| Compound | Space group | Method | Calculated least direct gap [eV] | Density [g/cm³] | Energy above competing phases [meV/atom] |
|---|---|---|---|---|---|
| ZnSiN2 | #122 | r2SCANh | 4.72 | 4.96 | 8 |